Computed values

C₁₂H₂₁CuN₂Si [P1̄, no. 2] | r2SCAN+rVV10 | number of 2p electrons per nitrogen atom in filled states: 3.9 | centre of gravity of the occupied N 2p states with respect to the top of the valence band: -4.69 eV | number of 1s electrons per hydrogen atom in filled states: 0.6 | centre of gravity of the occupied H 1s states with respect to the top of the valence band: -5.70 eV | number of 3d electrons per copper atom in filled states: 9.7 | centre of gravity of the occupied Cu 3d states with respect to the top of the valence band: -1.34 eV
Hf₃Zr₂Rh₂ [C2/m, no. 12] | r2SCAN | reflectance at a wavelength of 450 nm: 51 % | reflectance at a wavelength of 550 nm: 54 % | reflectance at a wavelength of 633 nm: 55 % | reflectance at a wavelength of 650 nm: 55 %